Formula, Symmetry, Theory, Energy of mixing from AlIn2GaAs4 and AlIn2GaP4 in the P-42m structure [meV/atom]
ordered Al0.25In0.5Ga0.25As0.5P0.5, Cmm2, r2SCAN meta-GGA, 6.600
ordered Al0.25In0.5Ga0.25As0.75P0.25, Cm, PBEsol+D3(BJ), 4.028